Computed values

formula & case & functional & remark & initial-state contribution to the O 1s binding energy shift from the average over O atoms in the defect-free film [eV] & O 1s binding energy shift in the initial-state approximation, relative to the same atom without the defect [eV] \\
\hline
am-InGaZnO$_{4}$ & O atom (bonded to 4 Zn; 2.61 Å from the defect) at an O vacancy holding one H (charge -1; as H on metal; the missing O was bonded to 1 In, 1 Ga and 2 Zn; nearest metals Ga at 1.7 Å, Zn at 2.0 Å, Zn at 2.4 Å, In at 3.1 Å and Ga at 3.2 Å) & DFT-r2SCAN & not checked against measurements; a learned potential made the glass; it may ionize in a larger cell; metals trap two of the electrons, and in HSE06 such forms are almost never as stable as charge +1; without the cell's charged background, about 0.2 eV higher per unit of positive charge; with the core hole its sign may differ & 0.13 & 0.02 \\